Computed values

ZrPtZn (Pnma)
functional: DFT-r2SCAN
bare conduction-electron plasma energy E_p: 3.75 eV
minimum unscreened plasma energy over polarizations: 2.90 eV
lowest plasmon energy: 14.53 eV
plasmonic FOM (−Re ε/Im ε) at 633 nm: 0.19
solar absorptance of an opaque sample: 39 %
T_lum (film thickness 10 nm): 26 %

MgPd6Ga (Cmmm)
functional: DFT-r2SCAN
bare conduction-electron plasma energy E_p: 4.55 eV
minimum unscreened plasma energy over polarizations: 3.82 eV
plasmonic FOM (−Re ε/Im ε) at 633 nm: 0.36
solar absorptance of an opaque sample: 35 %
T_lum (film thickness 10 nm): 24 %
hyperbolic window width: 0.00 eV

CuIn2 (Fm-3m)
functional: DFT-r2SCAN
bare conduction-electron plasma energy E_p: 8.51 eV
lowest plasmon energy: 11.99 eV
plasmonic FOM (−Re ε/Im ε) at 633 nm: 0.25
solar absorptance of an opaque sample: 21 %
T_lum (film thickness 10 nm): 10 %
average interband contribution to Im(ε) in the 800–2500 nm range: 22

Nb11Ru (Immm)
functional: DFT-r2SCAN
bare conduction-electron plasma energy E_p: 6.44 eV
minimum unscreened plasma energy over polarizations: 5.84 eV
lowest plasmon energy: 10.76 eV
plasmonic FOM (−Re ε/Im ε) at 633 nm: 0.20
solar absorptance of an opaque sample: 31 %
T_lum (film thickness 10 nm): 17 %

Mg5Sn3 (Cmmm)
functional: DFT-r2SCAN
bare conduction-electron plasma energy E_p: 4.57 eV
minimum unscreened plasma energy over polarizations: 3.95 eV
lowest plasmon energy: 12.67 eV
plasmonic FOM (−Re ε/Im ε) at 633 nm: 0.30
solar absorptance of an opaque sample: 33 %
T_lum (film thickness 10 nm): 12 %

TiCu4Zn (F-43m)
functional: DFT-r2SCAN
bare conduction-electron plasma energy E_p: 1.69 eV
lowest plasmon energy: 12.35 eV
plasmonic FOM (−Re ε/Im ε) at 633 nm: 0.15
solar absorptance of an opaque sample: 34 %
T_lum (film thickness 10 nm): 17 %
average interband contribution to Im(ε) in the 800–2500 nm range: 75

Sc4CoCu2Al (R-3m)
functional: DFT-r2SCAN
bare conduction-electron plasma energy E_p: 3.76 eV
minimum unscreened plasma energy over polarizations: 3.44 eV
lowest plasmon energy: 13.59 eV
solar absorptance of an opaque sample: 45 %
T_lum (film thickness 10 nm): 33 %
hyperbolic window width: 0.00 eV

Y2Pd4CuAs3 (P-4m2)
functional: DFT-r2SCAN
bare conduction-electron plasma energy E_p: 3.70 eV
minimum unscreened plasma energy over polarizations: 2.91 eV
lowest plasmon energy: 14.27 eV
plasmonic FOM (−Re ε/Im ε) at 633 nm: 0.08
solar absorptance of an opaque sample: 46 %
T_lum (film thickness 10 nm): 34 %

Y4PtPTe2 (P2/m)
functional: r2SCAN+rVV10
bare conduction-electron plasma energy E_p: 2.68 eV
minimum unscreened plasma energy over polarizations: 2.26 eV
lowest plasmon energy: 15.12 eV
solar absorptance of an opaque sample: 62 %
T_lum (film thickness 10 nm): 60 %
hyperbolic window width: 0.00 eV

TaPd4Zn5 (P4/mmm)
functional: DFT-r2SCAN
bare conduction-electron plasma energy E_p: 5.17 eV
minimum unscreened plasma energy over polarizations: 5.01 eV
lowest plasmon energy: 13.05 eV
plasmonic FOM (−Re ε/Im ε) at 633 nm: 0.48
solar absorptance of an opaque sample: 35 %
T_lum (film thickness 10 nm): 29 %

NiRu2Ir3 (P21/m)
functional: DFT-r2SCAN
bare conduction-electron plasma energy E_p: 4.90 eV
minimum unscreened plasma energy over polarizations: 4.35 eV
plasmonic FOM (−Re ε/Im ε) at 633 nm: 0.64
solar absorptance of an opaque sample: 21 %
T_lum (film thickness 10 nm): 8 %
hyperbolic window width: 0.00 eV

Ba2Au3In4Sb (P-4m2)
functional: DFT-r2SCAN
bare conduction-electron plasma energy E_p: 3.17 eV
minimum unscreened plasma energy over polarizations: 1.56 eV
lowest plasmon energy: 10.37 eV
plasmonic FOM (−Re ε/Im ε) at 633 nm: 0.16
solar absorptance of an opaque sample: 39 %
T_lum (film thickness 10 nm): 27 %

NbCoNiB2 (I-4m2)
functional: DFT-r2SCAN
bare conduction-electron plasma energy E_p: 5.39 eV
minimum unscreened plasma energy over polarizations: 4.52 eV
lowest plasmon energy: 21.32 eV
plasmonic FOM (−Re ε/Im ε) at 633 nm: 0.20
solar absorptance of an opaque sample: 39 %
T_lum (film thickness 10 nm): 23 %

Y2PtGa (P4/mmm)
functional: DFT-r2SCAN
bare conduction-electron plasma energy E_p: 4.74 eV
minimum unscreened plasma energy over polarizations: 4.66 eV
lowest plasmon energy: 12.80 eV
plasmonic FOM (−Re ε/Im ε) at 633 nm: 0.07
solar absorptance of an opaque sample: 43 %
T_lum (film thickness 10 nm): 31 %

BaAu4Al4 (P42/nmc)
functional: DFT-r2SCAN
bare conduction-electron plasma energy E_p: 4.53 eV
minimum unscreened plasma energy over polarizations: 3.44 eV
lowest plasmon energy: 10.47 eV
plasmonic FOM (−Re ε/Im ε) at 633 nm: 0.49
solar absorptance of an opaque sample: 34 %
T_lum (film thickness 10 nm): 27 %

Zr5Al3N (P63/mcm)
functional: DFT-r2SCAN
bare conduction-electron plasma energy E_p: 2.77 eV
minimum unscreened plasma energy over polarizations: 1.85 eV
lowest plasmon energy: 16.19 eV
plasmonic FOM (−Re ε/Im ε) at 633 nm: 0.07
solar absorptance of an opaque sample: 44 %
T_lum (film thickness 10 nm): 26 %